- low-density a-InGaZnO₄ (ρ = 5.53 g/cm³), Zn atom (bonded to 4 O; 2.87 Å from the defect) at interstitial H (charge -1; as H on metal; nearest metals Ga at 1.6 Å, In at 2.5 Å, In at 2.5 Å, Zn at 2.6 Å and Ga at 2.6 Å): LAK on r2SCAN geometries (remark: such values missed their lab check; a learned potential made the glass; usually not the lowest form at this charge; the sign means little, as η is near 1) quadrupole coupling C_Q of ⁶⁷Zn -22.7 MHz
- the Σ13 (431)[-111] symmetric tilt grain boundary in bcc Fe: r2SCAN (remark: not checked against measurements; r2SCAN probably overstates its magnetism) work of separation 3.92 J/m²
- C (Fd-3m), F on C's site, net spin 2 μB at charge -1 and 1 μB at charge -2: DD-r2SCAN + one-dimensional multiphonon theory with HSE06 coupling (remark: from an extrapolated curve; such values missed their lab check badly, and real capture can be far faster) direct multiphonon capture cross-section at 300 K (electron capture at charge -1) 3.2e-19 cm²
- a-InGaZnO (In:Ga:Zn = 3:1:1), In atom (bonded to 6 O at 2.11 to 2.33 Å), defect-free quenched configuration #1: HSE06 on r2SCAN geometries (remark: such values missed their lab check, which had only other elements; a learned potential made the glass) quadrupole coupling C_Q of ¹¹⁵In -203 MHz
- a-InGaZnO (In:Ga:Zn = 1:3:6), O atom (bonded to 1 Ga and 2 Zn; 3.73 Å from the defect) at interstitial H (charge -1; as a hydroxyl; nearest metals Zn at 2.5 Å, Zn at 2.5 Å, Zn at 2.6 Å, Zn at 2.8 Å and Zn at 3.0 Å): r2SCAN (remark: not checked against measurements; a learned potential made the glass; it may ionize in a larger cell; metals trap two of the electrons, and in HSE06 such forms are almost never as stable as charge +1; without the cell's charged background, about 0.2 eV higher per unit of positive charge; with the core hole its sign may differ) initial-state O 1s binding-energy shift (relative to its element's mean in the defect-free film) -0.35 eV, initial-state O 1s binding-energy shift (relative to the same atom without the defect) -0.03 eV
- o-HfO₂ (Pca2₁), substitutional Sc impurity at the Hf site: r2SCAN distance from the Sc atom to its nearest neighbour, O (charge 0) 2.11 Å, displacement of the Sc atom from the lattice site (charge 0) 0.14 Å
- O_i defect in amorphous In-Ga oxide, cation ratio In:Ga = 1:1, at a site where it rests at charge 0 as a peroxide ion, with O bonded to Ga at 1.96 Å, Ga at 2.01 Å, and O bonded to Ga at 1.89 Å, Fermi level at the conduction band minimum, against ½O2: HSE06 (relaxed in HSE06) (remark: a learned potential made the glass; not checked against measurements, and a related check on crystals missed; one site in one model) formation energy (charge 0) 1.12 eV, formation energy (charge -1) 0.45 eV, formation energy (charge -2) -0.81 eV
- dissociation of adsorbed CH₂N into adsorbed HCN and H on Mo/N-terminated β-Mo₂N(001): optB88-vdW//rev-vdW-DF2 (remark: not checked against measurements) reaction energy (each species adsorbed separately) 0.10 eV
- beta-Si₃N₄ (P6₃/m), Si-on-N antisite defect next to a H interstitial defect, charge +1, spin 1/2, on the N site with 3 Si at a mean 1.74 Å, about Cs symmetry, nucleus: Si with 1 H at 1.47 Å and 3 Si at 2.19 to 2.36 Å, part of the defect and with the most spin: HSE06 (remark: this charge is never the stable one; the isotropic part lacks core polarization) isotropic ²⁹Si hyperfine coupling a -273 MHz, axial ²⁹Si hyperfine coupling b (A∥ = a + 2b) -58.0 MHz
- free-standing α-Al₂O₃(112̄0) slab (corundum, R3̄c) with 6 cation layers, 2 O replaced with 2 NH per face per 36 Å² surface unit cell, indices based on a 4.8 × 4.8 × 13.0 Å unit cell: r2SCAN+rVV10 (remark: not checked against measurements) spacing between cation layers 1 and 2 (counted from the surface, mean of both faces) 2.314 Å, spacing between cation layers 2 and 3 (counted from the surface, mean of both faces) 2.386 Å, spacing between cation layers 3 and 4 (counted from the surface, mean of both faces) 2.374 Å
- P-doped amorphous SiO2 (PSG) with eight Si atoms for every P atom (simulation cell Si₃₂P₄O₇₄), reaction P-O + H2 → P-H + H-O of one molecule with one P-O bond, at one 1.55 Å bond picked for a low transition state, with the attacked P bonded to 4 O, and the leaving O to 1 P and 1 Si at an angle of 147° to the bond, in the product: r2SCAN+rVV10 (remark: the glass is a bond-switching model) distance from the attacked P to the leaving O 2.79 Å, distance from the attacked P to the molecule's attacking H 1.38 Å, distance from the molecule's attacking H to the transferred H 2.80 Å, distance from the leaving O to the transferred H 0.97 Å
- Rh(CH₂CHCH₂)(CO)₂ + H₂ → RhH₂(CH₂CHCH₂)(CO)₂ (gas phase, oxidative addition): transition-state theory with Eckart tunneling on PBE0-D3(BJ)//ωB97X-D3(BJ) (remark: the same calculation in ωB97M-V missed its lab check on rates; may be far slower at low pressure) log10 of the rate constant in cm³ molecule⁻¹ s⁻¹ (100 °C, high-pressure limit) -18.5, log10 of the rate constant in cm³ molecule⁻¹ s⁻¹ (200 °C, high-pressure limit) -17.1, log10 of the rate constant in cm³ molecule⁻¹ s⁻¹ (300 °C, high-pressure limit) -16.2, log10 of the rate constant in cm³ molecule⁻¹ s⁻¹ (400 °C, high-pressure limit) -15.6
- the aqueous cleavage of the Si-O bond of Si(OH)2-O in the ring Si(OH)2O(Si(OH)2O) (a cluster model of strained SiO2) by HF, 3 further explicit waters, etchant at 1 mol/L, associative path: ωB97M-V/C-PCM//B3LYP-D4 (remark: this method missed its lab check; the change with temperature is unreliable) log10 of the Eyring rate per bond in s⁻¹ (80 °C, 1 mol/L of etchant) 6.7
- bulk Ir (Fm-3m), etch reaction Ir(s) + 2 HCl(g) + CO(g) → IrCl2(CO)(g) + H2(g): RPBE//r2SCAN+rVV10 (remark: only r2SCAN+rVV10 has a lab check's verdict) overall reaction energy per atom removed 0.78 eV
- the gas-phase abstraction Ni(EtCp)2 + H → Ni(cyclo[C(CHCH3)CHCHCHCH])(EtCp) + H2: ωB97M-V//ωB97X-D3(BJ) Eckart tunneling factor at the highest transition state (100 °C) 3.2, Eckart tunneling factor at the highest transition state (200 °C) 2, Eckart tunneling factor at the highest transition state (300 °C) 1.6, Eckart tunneling factor at the highest transition state (400 °C) 1.4
- the second intermediate in the aqueous cleavage of the Si-N bond of SiF3-NHSi(OH)3 (a cluster model of silicon nitride) by OH⁻, 3 further explicit waters, etchant at 1 mol/L, associative path; at this point: adduct: ωB97M-V/SMD//B3LYP-D4 Si-N Wiberg bond order (bond to the leaving group) 0.65, intrinsic atomic orbital charge on the central Si 1.91 e, intrinsic atomic orbital charge on the leaving N -1.22 e
- MnP-type NiSi(010) / 4 atomic planes of bcc Mo(110) / MnP-type NiSi(010) junction, layers named in order from the bottom, domain matching 3:13:3 in surface cells, strain within 3.3%, close-packed rows offset in azimuth by 1° then 1° relative to the preceding layer: r2SCAN (remark: this method missed its lab check; an idealized interface; a lower structure may exist) work of adhesion (between the Mo and the upper NiSi) 3.98 J/m²
- gaseous PdCp(NH2)⁺, doublet, cation of: amido(cyclopentadienyl)palladium: ωB97X-D3(BJ) shortest Pd-C distance (center to ligand) 2.124 Å, longest Pd-C distance (center to ligand) 2.372 Å, Pd-N distance 1.911 Å, Cp-Pd-N angle 141 degrees
- single Cu adatom on clean NiAl(110): r2SCAN+rVV10 distance to the nearest Ni atom (at the easiest hop's saddle) 2.24 Å, height above the clean surface's outermost atom (at the easiest hop's saddle) 1.72 Å, Bader charge (at the easiest hop's saddle) -0.34 e, magnitude of its Hirshfeld spin moment (at the easiest hop's saddle) 0.00 μB
- product complex of the gas-phase protolysis Cu(Me-amd) + CH3OH → Cu(CH3O) + HMe-amd, singlet; HMe-amd: N,N'-dimethylacetamidine, Me-amd: N,N'-dimethylacetamidinate: r2SCAN-D4//ωB97X-D3(BJ) (remark: not checked against measurements) enthalpy at 298 K relative to the separated reactants -166.4 kJ/mol
- cubic PtAl (P2₁3), freestanding (110) thin film (t = 0.69 nm), 12 atomic planes, top and bottom Al-terminated, each 0.65 Å from the next Al/Pt plane as cut, 300 K, [001] transport direction, from projections on atom-centered spheres: r2SCAN share of the ballistic conductance (layer 1 from the top, Al) 2.8 %, share of the ballistic conductance (layer 2 from the top, Al/Pt) 12.5 %, share of the ballistic conductance (layer 3 from the top, Pt) 13.7 %, share of the ballistic conductance (layer 4 from the top, Pt) 11.2 %, share of the ballistic conductance (layer 5 from the top, Al/Pt) 10.2 %, share of the ballistic conductance (layer 6 from the top, Al) 1.4 %
- hexagonal GaN (P6₃mc), wurtzite-type, equal biaxial tensile strain parallel to (101̄0), out-of-plane lattice parameter optimized: r2SCAN strain energy (at 12% biaxial strain) 330.1 meV/atom
- gas-phase reaction In(NMe2)3 + HF → InF(NMe2)2 + HNMe2: r2SCAN-D4//PBE0-D3(BJ) (remark: not checked against measurements) reaction enthalpy at 298 K -75.9 kJ/mol
- tBuNH2 adsorbed on bare Ge(100), with buckled dimers (p(2×2)), non-dissociative adsorption, θ = 0.78 nm⁻²: r2SCAN+rVV10 shortest bond from adsorbate N to surface Ge 2.11 Å, largest change in C-N bond length on adsorption 0.035 Å
- Ta₂O₅ in the amorphous state, reaction Ta-O + HF → Ta-F + H-O of one molecule with one Ta-O bond, scission of a representative 1.84 Å bond, with 6 O around the attacked tantalum and 2 Ta subtending 145° at the leaving oxygen: rev-vdW-DF2 on r2SCAN+rVV10 geometries (remark: not checked against measurements; a learned potential made the glass; the search is unsure in glasses with a metal) energy of the molecule beside the bond before it reacts (relative to the free gas and the empty glass) 0.00 eV
- transition state of the gas-phase ligand exchange Pt(acac)2 + AlH(CH3)2 → PtH(acac) + Al(acac)(CH3)2, singlet path; acac: acetylacetonate: ωB97X-D3(BJ) Pt-O distance (breaking bond) 2.01 Å, Pt-O Mayer bond order (breaking bond) 0.75, Al-H distance (breaking bond) 1.65 Å, Al-H Mayer bond order (breaking bond) 0.75, Pt-H distance (forming bond) 2.08 Å, Pt-H Mayer bond order (forming bond) 0.20
- the reaction CH2C(O)O* → CH2* + CO2* on Co(0001): rev-vdW-DF2 (remark: this method missed its lab check) activation barrier from the adsorbed reactant 0.67 eV
- the reaction CHOH* → COH* + H* on Si-terminated NiSi2(111): r2SCAN+rVV10//rev-vdW-DF2 (remark: not checked against measurements) reaction energy (each species adsorbed separately) 0.72 eV
- amorphous SiO₂ surface bearing 4.1 OH groups per nm², reaction O-H* + MoO2Cl2 → O-MoO2Cl* + HCl at a full inhibitor layer of benzotriazole (bound by benzotriazole + OH* → C6H4N3* + H2O; 2.1 per nm²), 1.45 nm² periodic slab model: r2SCAN+rVV10 (remark: not checked against measurements; one patch of a glass that a learned potential made; the slab has a lower form) transition-state energy (relative to the separated reactants) 0.25 eV, activation barrier (from the adsorbed state) 1.36 eV, reaction energy (from the separated reactants to the adsorbed products) -0.10 eV, reaction energy (from the separated reactants to the separated products) 0.33 eV
- gas-phase dissociative ionization e⁻ + HfEtCl3 → HfEtCl2 + Cl⁺ + 2 e⁻: r2SCAN-D4//ωB97X-D3(BJ) (remark: not checked against measurements) thermochemical threshold energy at 0 K 18.48 eV
- clean Mo(110) surface, reaction C4H10O3P* → C4H10O2P* + O* at a full inhibitor layer of butylphosphonic acid (bound by BuPO3H2 → PC4H10O3* + ½ H2; 5.9 per nm²), 1.54 nm² periodic slab model: transition-state theory on optB88-vdW//r2SCAN+rVV10 (remark: r2SCAN+rVV10 missed its lab check on layers' densities and losses; a structure isn't fully relaxed; other bonds change too) Arrhenius activation energy of the forward reaction (250 °C) 1.44 eV, log10 of the rate constant of the forward reaction in s⁻¹ (250 °C) -0.4, log10 of the forward rate per site in s⁻¹, ignoring the reverse reaction (250 °C) -0.4
- near-interfacial oxygen vacancy in the Si₄O₅N₂/Si(001) system, 0.3 Å into the amorphous Si4O5N2 from interface 1, total charge 0, reaction: Si-Si + HCl → Si-Cl + H-Si: RPBE (remark: one path at one site in one model; not checked against measurements) energy of the initial state relative to the neutral site alone and HCl in the gas 0.36 eV, energy of the transition state relative to the neutral site alone and HCl in the gas 2.29 eV, energy of the final state relative to the neutral site alone and HCl in the gas 0.84 eV